Relaxed structures from a DFT study of interstitial Cu at the threading edge (a-type) dislocation in ZnO (P63mc)

They can include metastable forms and reference structures, such as a clean host or a free molecule. Learned potentials proposed many of the starting structures, and made any amorphous part.

The defect in the dipole's cell (CuO340Zn340, charge -1), relaxed in r2SCAN:
681
Lattice="27.3351 0 0 1.646 28.0585 -0.0001 0 0 10.4225" pbc="T T T"
Zn 6.236 9.179 0.004
Zn 9.15 9.203 0.003
Zn 7.681 12.082 0.002
Zn 9.244 14.886 0.001
Zn 10.806 17.689 0.001
Zn 9.262 20.538 0
Zn 12.429 20.475 0
Zn 25.255 23.013 -0.001
O 21.431 19.834 1.816
O 24.216 20.055 1.844
O 6.219 9.222 1.943
O 9.159 9.244 1.942
O 22.885 11.267 1.949
O 25.964 11.386 1.947
O 1.642 11.633 1.946
O 4.594 11.943 1.945
O 21.34 14.106 1.933
O 24.396 14.172 1.926
O 18.31 14.276 1.945
O 27.388 14.449 1.93
O 3.044 14.709 1.943
O 22.863 16.936 1.907
O 19.863 17.063 1.919
O 25.823 17.256 1.884
O 16.895 17.357 1.948
O 1.49 17.498 1.932
O 4.555 17.668 1.949
O 18.552 20.193 1.948
O 27.198 20.282 1.903
O 2.942 20.443 1.938
O 20.77 22.807 1.89
O 25.171 22.906 1.892
O 17.483 23.03 1.94
O 28.442 23.116 1.908
O 19.624 0.127 1.983
O 22.982 0.137 1.98
O 16.209 0.281 1.981
O 26.432 0.308 1.976
O 2.559 0.513 1.978
O 12.775 0.495 1.984
O 5.985 0.675 1.987
O 9.365 0.669 1.99
O 17.954 2.903 1.981
O 21.307 2.855 1.978
O 24.672 2.9 1.977
O 0.77 3.053 1.978
O 14.552 3.057 1.982
O 4.231 3.271 1.986
O 11.113 3.282 1.989
O 7.677 3.471 2.003
O 19.658 5.619 1.974
O 22.974 5.609 1.972
O 16.332 5.705 1.976
O 26.316 5.68 1.972
O 2.381 5.849 1.973
O 12.954 5.879 1.978
O 5.845 6.155 1.989
O 9.499 6.182 1.992
O 21.327 8.418 1.963
O 18.157 8.485 1.966
O 24.506 8.451 1.96
O 15.034 8.641 1.966
O 27.653 8.59 1.958
O 3.373 8.827 1.953
O 11.996 8.861 1.958
O 19.788 11.296 1.955
O 16.732 11.461 1.959
O 13.724 11.685 1.959
O 10.777 11.973 1.951
O 7.682 12.096 1.954
O 15.317 14.521 1.956
O 12.327 14.752 1.958
O 6.117 14.88 1.955
O 9.25 14.893 1.96
O 13.884 17.556 1.96
O 7.682 17.731 1.961
O 10.811 17.692 1.964
O 15.524 20.356 1.956
O 6.092 20.525 1.956
O 9.266 20.535 1.965
O 12.423 20.475 1.964
O 4.384 23.241 1.955
O 14.214 23.18 1.965
O 7.664 23.294 1.967
O 10.941 23.273 1.97
O 22.941 25.385 1.994
O 19.485 25.564 1.985
O 26.429 25.624 1.966
O 2.558 25.839 1.967
O 16.051 25.787 1.977
O 5.959 25.982 1.974
O 9.316 26.018 1.98
O 12.668 25.953 1.98
Zn 22.914 18.759 2.542
Zn 19.623 2.008 2.598
Zn 22.997 2.018 2.597
Zn 16.219 2.159 2.6
Zn 26.421 2.183 2.598
Zn 2.545 2.39 2.599
Zn 12.784 2.376 2.602
Zn 5.993 2.563 2.604
Zn 9.356 2.558 2.605
Zn 21.314 4.726 2.6
Zn 17.978 4.775 2.601
Zn 24.658 4.772 2.598
Zn 0.713 4.923 2.598
Zn 14.608 4.928 2.601
Zn 4.164 5.139 2.604
Zn 11.174 5.152 2.606
Zn 7.674 5.371 2.608
Zn 19.725 7.482 2.603
Zn 22.927 7.473 2.6
Zn 26.12 7.539 2.599
Zn 16.549 7.561 2.605
Zn 1.926 7.673 2.598
Zn 13.435 7.698 2.604
Zn 4.952 7.868 2.6
Zn 10.422 7.888 2.603
Zn 18.209 10.341 2.602
Zn 21.33 10.275 2.598
Zn 24.463 10.309 2.594
Zn 27.555 10.446 2.592
Zn 15.149 10.496 2.602
Zn 3.232 10.678 2.589
Zn 12.14 10.71 2.596
Zn 6.178 11.05 2.611
Zn 9.197 11.069 2.612
Zn 19.776 13.146 2.59
Zn 22.893 13.119 2.583
Zn 25.984 13.24 2.578
Zn 16.732 13.316 2.594
Zn 1.639 13.492 2.579
Zn 13.736 13.541 2.595
Zn 4.63 13.784 2.599
Zn 10.743 13.812 2.607
Zn 7.684 13.931 2.612
Zn 21.329 15.947 2.568
Zn 24.458 16.019 2.551
Zn 18.287 16.124 2.583
Zn 27.4 16.309 2.565
Zn 15.319 16.378 2.593
Zn 3.072 16.56 2.588
Zn 12.304 16.6 2.604
Zn 6.133 16.727 2.603
Zn 9.233 16.739 2.609
Zn 19.9 18.9 2.553
Zn 25.779 19.099 2.565
Zn 16.98 19.213 2.59
Zn 1.442 19.353 2.573
Zn 13.939 19.41 2.598
Zn 4.531 19.523 2.591
Zn 10.828 19.545 2.604
Zn 7.677 19.586 2.601
Zn 19.044 22.012 2.569
Zn 26.894 22.114 2.58
Zn 15.818 22.2 2.58
Zn 2.763 22.297 2.572
Zn 12.559 22.332 2.593
Zn 6.029 22.385 2.588
Zn 9.296 22.396 2.596
Zn 21.167 24.626 2.585
Zn 24.74 24.679 2.616
Zn 17.716 24.877 2.586
Zn 14.323 25.044 2.592
Zn 28.207 24.957 2.573
Zn 4.285 25.103 2.586
Zn 10.977 25.139 2.598
Zn 7.642 25.159 2.596
Zn 22.953 27.294 2.593
Zn 19.527 27.442 2.595
Zn 26.392 27.49 2.598
Zn 2.519 27.708 2.592
Zn 16.09 27.66 2.597
Zn 12.678 27.83 2.6
Zn 5.951 27.857 2.596
Zn 9.318 27.892 2.603
Zn 21.913 21.48 2.693
Zn 7.694 8.373 2.786
Cu 24.375 21.575 3.117
O 22.892 13.1 4.543
O 25.999 13.215 4.541
O 1.662 13.472 4.547
O 21.325 15.926 4.52
O 24.466 15.979 4.507
O 18.275 16.104 4.544
O 27.421 16.277 4.532
O 22.929 18.745 4.484
O 19.891 18.875 4.505
O 25.783 19.059 4.523
O 1.452 19.339 4.537
O 26.916 22.126 4.547
O 19.619 2.03 4.587
O 22.999 2.039 4.585
O 16.215 2.183 4.588
O 26.423 2.208 4.583
O 2.548 2.416 4.587
O 12.782 2.395 4.592
O 5.99 2.566 4.596
O 9.359 2.559 4.598
O 21.313 4.739 4.58
O 17.977 4.79 4.582
O 24.658 4.789 4.578
O 0.713 4.942 4.579
O 14.607 4.945 4.584
O 4.169 5.157 4.589
O 11.168 5.168 4.593
O 7.672 5.33 4.609
O 19.725 7.484 4.57
O 22.924 7.476 4.567
O 26.118 7.541 4.564
O 16.552 7.563 4.57
O 1.926 7.674 4.559
O 13.441 7.698 4.566
O 4.947 7.868 4.555
O 10.439 7.886 4.557
O 7.704 8.053 4.618
O 18.203 10.333 4.565
O 21.327 10.267 4.561
O 24.466 10.299 4.557
O 27.564 10.432 4.556
O 15.142 10.485 4.567
O 3.246 10.671 4.554
O 12.133 10.707 4.562
O 6.204 10.995 4.556
O 9.178 11.019 4.558
O 19.767 13.132 4.551
O 16.718 13.3 4.559
O 13.722 13.528 4.564
O 4.653 13.758 4.555
O 10.728 13.789 4.564
O 7.688 13.905 4.563
O 15.307 16.363 4.562
O 3.088 16.541 4.55
O 12.293 16.585 4.568
O 6.141 16.712 4.562
O 9.23 16.725 4.569
O 16.981 19.199 4.557
O 13.938 19.399 4.569
O 4.54 19.515 4.559
O 10.827 19.537 4.573
O 7.682 19.58 4.569
O 22.049 21.519 4.576
O 19.056 22.007 4.566
O 15.812 22.199 4.573
O 2.786 22.302 4.555
O 12.556 22.331 4.577
O 6.041 22.388 4.569
O 9.299 22.397 4.577
O 21.154 24.657 4.594
O 24.738 24.704 4.597
O 17.709 24.891 4.584
O 28.222 24.991 4.565
O 4.294 25.123 4.575
O 10.977 25.149 4.585
O 14.32 25.056 4.584
O 7.646 25.172 4.581
O 22.948 27.321 4.59
O 19.52 27.47 4.59
O 26.394 27.51 4.586
O 2.524 27.741 4.58
O 16.086 27.681 4.589
O 12.678 27.843 4.591
O 5.952 27.876 4.586
O 9.32 27.905 4.591
Zn 22.885 16.939 5.127
Zn 24.185 20.202 5.119
Zn 19.627 0.139 5.201
Zn 22.985 0.142 5.196
Zn 16.209 0.3 5.206
Zn 26.426 0.32 5.196
Zn 2.557 0.534 5.203
Zn 12.775 0.513 5.207
Zn 5.982 0.682 5.207
Zn 9.367 0.676 5.209
Zn 17.955 2.915 5.201
Zn 21.309 2.864 5.202
Zn 24.673 2.911 5.198
Zn 0.768 3.07 5.197
Zn 14.55 3.074 5.202
Zn 4.233 3.291 5.2
Zn 11.109 3.302 5.202
Zn 7.676 3.45 5.205
Zn 19.658 5.621 5.199
Zn 22.975 5.612 5.197
Zn 16.327 5.708 5.194
Zn 26.32 5.684 5.19
Zn 2.395 5.855 5.177
Zn 12.935 5.884 5.179
Zn 5.885 6.188 5.159
Zn 9.447 6.225 5.157
Zn 21.328 8.414 5.202
Zn 24.505 8.445 5.198
Zn 18.16 8.478 5.203
Zn 15.04 8.63 5.203
Zn 27.65 8.579 5.196
Zn 3.362 8.822 5.197
Zn 12.011 8.857 5.202
Zn 6.237 9.179 5.215
Zn 9.15 9.204 5.214
Zn 19.788 11.29 5.202
Zn 22.887 11.26 5.198
Zn 25.969 11.376 5.194
Zn 16.729 11.451 5.203
Zn 1.644 11.625 5.192
Zn 13.724 11.676 5.202
Zn 4.604 11.924 5.198
Zn 10.767 11.955 5.205
Zn 7.681 12.082 5.214
Zn 21.344 14.102 5.189
Zn 24.407 14.161 5.182
Zn 18.306 14.265 5.195
Zn 27.397 14.438 5.18
Zn 15.311 14.51 5.198
Zn 3.05 14.7 5.191
Zn 12.317 14.74 5.207
Zn 6.117 14.875 5.207
Zn 9.244 14.886 5.212
Zn 19.871 17.052 5.177
Zn 25.817 17.243 5.177
Zn 16.899 17.347 5.192
Zn 1.481 17.495 5.176
Zn 13.882 17.548 5.207
Zn 4.55 17.667 5.2
Zn 7.678 17.731 5.21
Zn 10.807 17.688 5.213
Zn 21.445 19.794 5.226
Zn 18.582 20.179 5.175
Zn 27.162 20.281 5.158
Zn 2.924 20.446 5.189
Zn 15.537 20.35 5.205
Zn 6.084 20.528 5.205
Zn 9.265 20.538 5.212
Zn 12.427 20.474 5.212
Zn 24.986 22.737 5.168
Zn 17.502 23.026 5.216
Zn 28.437 23.131 5.212
Zn 14.222 23.186 5.209
Zn 4.381 23.252 5.199
Zn 7.663 23.303 5.207
Zn 10.944 23.28 5.21
Zn 22.95 25.394 5.188
Zn 19.486 25.584 5.201
Zn 26.418 25.605 5.197
Zn 16.055 25.801 5.206
Zn 2.553 25.86 5.196
Zn 5.955 25.997 5.204
Zn 9.316 26.029 5.208
Zn 12.671 25.964 5.208
Zn 20.814 22.811 5.266
O 21.333 14.089 7.142
O 24.397 14.165 7.138
O 27.38 14.464 7.149
O 22.848 16.875 7.074
O 19.854 17.053 7.132
O 25.784 17.293 7.146
O 1.476 17.506 7.141
O 24.046 20.14 7.09
O 18.545 20.186 7.137
O 27.139 20.284 7.124
O 25.032 22.889 7.097
O 19.619 0.132 7.195
O 22.982 0.148 7.19
O 16.215 0.271 7.197
O 26.437 0.315 7.186
O 2.559 0.511 7.191
O 12.78 0.488 7.197
O 5.986 0.673 7.199
O 9.368 0.666 7.202
O 17.951 2.904 7.191
O 21.304 2.859 7.189
O 24.674 2.904 7.188
O 0.773 3.056 7.188
O 14.553 3.052 7.194
O 4.232 3.271 7.197
O 11.115 3.278 7.201
O 7.678 3.469 7.215
O 19.656 5.619 7.185
O 22.974 5.609 7.183
O 16.33 5.705 7.187
O 26.317 5.681 7.183
O 2.382 5.851 7.185
O 12.954 5.877 7.19
O 5.845 6.156 7.201
O 9.499 6.18 7.204
O 21.327 8.416 7.174
O 18.156 8.482 7.177
O 24.507 8.45 7.171
O 15.032 8.64 7.177
O 27.654 8.591 7.169
O 3.372 8.829 7.166
O 11.996 8.86 7.17
O 6.218 9.223 7.155
O 9.158 9.243 7.154
O 19.785 11.289 7.164
O 22.885 11.262 7.16
O 25.965 11.386 7.158
O 16.729 11.459 7.171
O 1.64 11.64 7.16
O 13.723 11.684 7.171
O 4.593 11.945 7.156
O 10.777 11.973 7.162
O 7.681 12.097 7.166
O 18.306 14.27 7.157
O 15.314 14.52 7.167
O 3.04 14.714 7.154
O 12.325 14.752 7.169
O 6.115 14.881 7.166
O 9.248 14.893 7.172
O 16.89 17.357 7.161
O 13.881 17.557 7.171
O 4.549 17.668 7.162
O 7.679 17.732 7.173
O 10.809 17.693 7.175
O 21.398 19.846 7.156
O 2.917 20.433 7.153
O 15.523 20.358 7.168
O 6.082 20.522 7.171
O 9.263 20.535 7.177
O 12.422 20.476 7.176
O 20.981 22.725 7.25
O 17.567 22.993 7.195
O 28.393 23.097 7.182
O 4.369 23.232 7.173
O 14.24 23.172 7.186
O 7.662 23.291 7.182
O 10.949 23.27 7.186
O 22.935 25.42 7.193
O 19.51 25.538 7.195
O 26.437 25.637 7.184
O 2.555 25.834 7.18
O 16.068 25.77 7.192
O 12.675 25.947 7.193
O 5.957 25.978 7.187
O 9.318 26.015 7.192
Zn 22.873 18.677 7.7
Zn 25.643 19.192 7.724
Zn 22.523 21.436 7.713
Zn 26.7 22.128 7.677
Zn 24.73 24.666 7.73
Zn 19.62 2.011 7.808
Zn 22.997 2.026 7.806
Zn 16.221 2.152 7.812
Zn 26.424 2.188 7.806
Zn 2.546 2.389 7.811
Zn 12.785 2.37 7.814
Zn 5.994 2.561 7.816
Zn 9.356 2.555 7.817
Zn 21.313 4.728 7.81
Zn 17.976 4.775 7.812
Zn 24.659 4.775 7.809
Zn 0.715 4.925 7.809
Zn 14.608 4.925 7.812
Zn 4.164 5.139 7.815
Zn 11.175 5.149 7.818
Zn 7.675 5.37 7.82
Zn 19.724 7.482 7.814
Zn 22.927 7.474 7.812
Zn 26.121 7.54 7.81
Zn 16.547 7.56 7.816
Zn 1.927 7.673 7.81
Zn 13.435 7.696 7.815
Zn 4.952 7.869 7.812
Zn 10.422 7.887 7.814
Zn 18.206 10.337 7.813
Zn 21.329 10.273 7.809
Zn 24.464 10.308 7.806
Zn 27.555 10.446 7.805
Zn 15.147 10.495 7.814
Zn 3.23 10.681 7.801
Zn 12.139 10.709 7.807
Zn 6.176 11.052 7.821
Zn 9.196 11.069 7.823
Zn 19.768 13.137 7.801
Zn 22.891 13.114 7.793
Zn 25.986 13.239 7.79
Zn 16.727 13.312 7.806
Zn 1.633 13.501 7.792
Zn 13.734 13.54 7.806
Zn 4.626 13.787 7.808
Zn 10.742 13.812 7.818
Zn 7.683 13.931 7.823
Zn 21.313 15.928 7.779
Zn 24.442 16.008 7.772
Zn 18.276 16.117 7.794
Zn 27.378 16.334 7.776
Zn 15.314 16.377 7.804
Zn 3.057 16.567 7.794
Zn 12.301 16.6 7.815
Zn 6.128 16.729 7.813
Zn 9.23 16.74 7.82
Zn 19.864 18.886 7.778
Zn 16.98 19.216 7.797
Zn 1.389 19.366 7.772
Zn 13.939 19.412 7.81
Zn 4.514 19.524 7.798
Zn 10.826 19.547 7.815
Zn 7.672 19.587 7.812
Zn 19.197 21.949 7.769
Zn 15.863 22.195 7.79
Zn 2.735 22.288 7.777
Zn 12.573 22.332 7.805
Zn 6.023 22.384 7.8
Zn 9.298 22.396 7.808
Zn 21.207 24.611 7.8
Zn 17.738 24.858 7.801
Zn 14.332 25.039 7.806
Zn 28.198 24.955 7.783
Zn 4.282 25.098 7.797
Zn 10.98 25.137 7.811
Zn 7.642 25.158 7.808
Zn 22.954 27.308 7.802
Zn 19.535 27.423 7.807
Zn 26.392 27.5 7.792
Zn 16.095 27.648 7.81
Zn 2.518 27.704 7.801
Zn 12.68 27.826 7.813
Zn 5.951 27.854 7.809
Zn 9.319 27.89 7.816
Zn 7.693 8.374 7.997
O 21.312 15.912 9.733
O 24.453 15.991 9.728
O 27.392 16.314 9.743
O 22.879 18.668 9.651
O 19.884 18.887 9.734
O 25.68 19.166 9.7
O 1.414 19.345 9.745
O 22.519 21.484 9.733
O 26.791 22.109 9.702
O 19.618 2.03 9.799
O 22.998 2.052 9.795
O 16.218 2.172 9.799
O 26.426 2.218 9.793
O 2.547 2.413 9.798
O 12.784 2.389 9.803
O 5.99 2.564 9.808
O 9.36 2.556 9.81
O 21.312 4.743 9.791
O 17.976 4.79 9.793
O 24.659 4.794 9.79
O 0.715 4.946 9.79
O 14.608 4.94 9.795
O 4.17 5.157 9.801
O 11.17 5.165 9.804
O 7.673 5.328 9.82
O 19.724 7.486 9.782
O 22.925 7.478 9.779
O 26.12 7.544 9.775
O 16.55 7.562 9.781
O 1.926 7.677 9.771
O 13.441 7.696 9.777
O 4.946 7.87 9.767
O 10.438 7.885 9.769
O 7.702 8.053 9.829
O 18.201 10.332 9.777
O 21.327 10.268 9.773
O 24.468 10.301 9.769
O 27.564 10.437 9.767
O 15.141 10.486 9.778
O 3.242 10.677 9.766
O 12.133 10.707 9.773
O 6.202 10.996 9.768
O 9.178 11.018 9.769
O 19.761 13.127 9.762
O 22.894 13.101 9.754
O 25.999 13.223 9.752
O 16.717 13.302 9.771
O 1.65 13.487 9.759
O 13.721 13.529 9.775
O 4.649 13.76 9.766
O 10.727 13.789 9.775
O 7.687 13.905 9.774
O 18.276 16.11 9.756
O 15.306 16.364 9.773
O 3.078 16.545 9.759
O 12.293 16.586 9.78
O 6.138 16.712 9.773
O 9.229 16.725 9.78
O 16.987 19.203 9.769
O 13.941 19.401 9.781
O 4.527 19.512 9.768
O 10.828 19.538 9.784
O 7.677 19.58 9.78
O 19.18 21.962 9.773
O 15.853 22.195 9.783
O 2.756 22.287 9.763
O 12.57 22.332 9.789
O 6.029 22.386 9.781
O 9.299 22.398 9.788
O 21.2 24.622 9.81
O 24.737 24.742 9.762
O 17.735 24.875 9.795
O 28.204 24.981 9.781
O 4.285 25.115 9.786
O 10.98 25.147 9.796
O 14.331 25.051 9.795
O 7.644 25.169 9.793
O 22.952 27.329 9.806
O 19.531 27.442 9.802
O 26.394 27.545 9.788
O 2.52 27.733 9.791
O 16.093 27.668 9.8
O 12.682 27.838 9.802
O 5.951 27.871 9.798
O 9.32 27.902 9.802
Zn 25.786 17.309 10.338
Zn 21.453 19.852 10.283
Zn 24.059 20.096 10.337
Zn 21.014 22.708 10.326
Zn 19.623 0.141 10.412
Zn 22.981 0.164 10.41
Zn 16.219 0.285 10.412
Zn 26.436 0.337 10.41
Zn 2.555 0.531 10.412
Zn 12.782 0.505 10.417
Zn 5.982 0.679 10.418
Zn 9.369 0.672 10.419
Zn 17.953 2.914 10.414
Zn 21.305 2.869 10.414
Zn 24.674 2.918 10.409
Zn 0.772 3.076 10.409
Zn 14.553 3.068 10.412
Zn 4.233 3.291 10.411
Zn 11.111 3.298 10.412
Zn 7.677 3.448 10.416
Zn 19.656 5.623 10.411
Zn 22.975 5.614 10.409
Zn 16.326 5.707 10.405
Zn 26.321 5.687 10.401
Zn 2.397 5.859 10.388
Zn 12.937 5.881 10.391
Zn 5.886 6.189 10.369
Zn 9.449 6.222 10.368
Zn 21.328 8.414 10.413
Zn 24.506 8.447 10.41
Zn 18.159 8.478 10.415
Zn 15.039 8.63 10.414
Zn 27.65 8.584 10.407
Zn 3.362 8.827 10.407
Zn 12.011 8.855 10.413
Zn 19.786 11.286 10.415
Zn 22.889 11.26 10.409
Zn 25.97 11.383 10.405
Zn 16.728 11.452 10.414
Zn 1.641 11.636 10.4
Zn 13.723 11.676 10.414
Zn 4.604 11.926 10.41
Zn 10.766 11.954 10.416
Zn 21.339 14.088 10.402
Zn 24.408 14.166 10.393
Zn 18.306 14.269 10.405
Zn 15.309 14.511 10.41
Zn 27.386 14.465 10.384
Zn 3.048 14.703 10.402
Zn 12.316 14.741 10.418
Zn 6.116 14.874 10.418
Zn 22.86 16.905 10.386
Zn 19.873 17.056 10.389
Zn 16.897 17.348 10.402
Zn 1.477 17.499 10.392
Zn 13.882 17.549 10.418
Zn 4.547 17.664 10.41
Zn 7.676 17.731 10.421
Zn 18.576 20.176 10.41
Zn 27.133 20.275 10.371
Zn 2.908 20.431 10.399
Zn 15.539 20.353 10.416
Zn 6.075 20.525 10.414
Zn 17.582 22.996 10.383
Zn 28.399 23.102 10.357
Zn 4.361 23.242 10.404
Zn 14.249 23.178 10.411
Zn 7.657 23.299 10.415
Zn 10.951 23.277 10.418
Zn 22.951 25.417 10.412
Zn 19.52 25.546 10.415
Zn 26.435 25.677 10.404
Zn 16.075 25.784 10.415
Zn 2.545 25.852 10.408
Zn 5.95 25.99 10.414
Zn 9.316 26.025 10.419
Zn 12.678 25.958 10.418
